formula & space group & method & mean atomic volume [A^3/atom] \\
\hline
W$_3$Mo & Cmmm & PBEsol & 15.6 \\